DFT results

crystal  theory  remark  static relative permittivity
amorphous Sb-Se-Ge (41 at.% Se and 13 at.% Ge, balance Sb)  r²SCAN  a learned potential made the glass  30.3
amorphous Se-As-S (36 at.% As and 5 at.% S, balance Se)  r²SCAN  a learned potential made the glass  11.8
amorphous IGTO (Sn:Ga:In = 40:38:22)  r²SCAN  a learned potential made the glass  15.8
amorphous Si70Ge25P5 oxide  r²SCAN  a learned potential made the glass  4.33
amorphous SiCaON (32.9 at.% Si, 5.4 at.% Ca, 42.6 at.% O and 19.1 at.% N)  r²SCAN  a learned potential made the glass  6.83
amorphous Bi61Pb39 oxide  r²SCAN  a learned potential made the glass  23.6
amorphous titanium gallium oxide (Ti0.6Ga0.4O1.8)  r²SCAN  a learned potential made the glass  22.3
amorphous Se-Ge (12 at.% Ge, balance Se)  r²SCAN  a learned potential made the glass  7.64